SnBi2PbO6 (space group R3, no. 146) by DFT-HSE06 → calculated band gap 3.00 eV
La4Cd2Zn2Sb3PO4 (space group Fmm2, no. 42) by DFT-HSE06 → calculated band gap 1.13 eV
Cu3AgZn2Sn2S8 (space group P1, no. 1) by revM06 → calculated band gap 2.53 eV
RaCoO6At (space group P312, no. 149) by DFT-HSE06 → calculated band gap 2.56 eV
V4Rh(0 1 0) surface (space group C2/m, no. 12), 6.2-Å-thick slab by DFT-HSE06 → calculated band gap 0.00 eV
AuSb (space group R-3m, no. 166) by DFT-HSE06 → calculated band gap 0.00 eV
VB3 (space group C2/m, no. 12) by WC → calculated band gap 0.00 eV
GaAl4N5 (space group I-4), (100) surface, 13.9 Å film by HSEsol → calculated band gap 1.96 eV
SrGe2I3Br3 (space group Cm, no. 8) by DFT-HSE06 → calculated band gap 3.10 eV
NbNi3, (0001) slab, roughly 13 Å in thickness, outermost Nb sites occupied by Ti by HISS → calculated band gap 0.00 eV
BaCo2Ga5(1 0 0) surface (space group Immm, no. 71), 8.1-Å-thick slab by DFT-r2SCAN → calculated band gap 0.00 eV
PbCdSnTe3(1 0 0) surface (space group Imm2, no. 44), 6.6-Å-thick slab by DFT (LDA) → calculated band gap 0.00 eV
ordered Sn0.5Si0.5C3 (space group I-4, no. 82) by TASK → calculated band gap 1.85 eV
ScNiGa2(0 1 0) surface (space group Cmcm, no. 63), 18.9-Å-thick slab by DFT-PBEsol → calculated band gap 0.00 eV
BaMoF6 (space group R-3m), (11-20) surface, 11.2 Å film by DFT-HSE06 → calculated band gap 1.69 eV
RhAgTe4(1 0 0) surface (space group P2/m, no. 10), 5.1-Å-thick slab by DFT-PBEsol → calculated band gap 0.00 eV